Simulation summary

P63mc InN(10-10) on P4/nmm LiOH(001) was studied in r²SCAN+rVV10 with HSE06 band edges, where its valence band offset (InN relative to LiOH) equals 2.93 eV and its conduction band offset (InN relative to LiOH) equals -2.58 eV.
Within r²SCAN+rVV10 with HSE06 band edges, α-CdP2 (100) grown on tetragonal ZrO2 (100) is found to have a valence band offset (CdP2 relative to ZrO2) of 2.73 eV and a conduction band offset (CdP2 relative to ZrO2) of -0.85 eV.
orthorhombic Ba2ZnBi2 (010) grown on tetragonal CuGaSe2 (101) was studied in r²SCAN+rVV10 with HSE06 band edges, where its valence band offset (Ba2ZnBi2 relative to CuGaSe2) equals 1.19 eV and its conduction band offset (Ba2ZnBi2 relative to CuGaSe2) equals -0.14 eV.
Within r²SCAN+rVV10 with HSE06 band edges, tetragonal BaSrTi2O6 (110) [perovskite (100)] grown on tetragonal PbTiO3 (100) is found to have a valence band offset (BaSrTi2O6 relative to PbTiO3) of -0.91 eV and a conduction band offset (BaSrTi2O6 relative to PbTiO3) of -0.46 eV.